Computed values

## Co₄Ti₄Si₇ (#139)
GGA-PBE results
formation enthalpy: -0.76 eV per atom